{"compound": "LaKS2", "space_group": "R-3m", "system": "(11-20) surface, d_slab = 8.5 Å", "method": "DFT-r2SCAN", "VBM depth below vacuum [eV]": 4.64}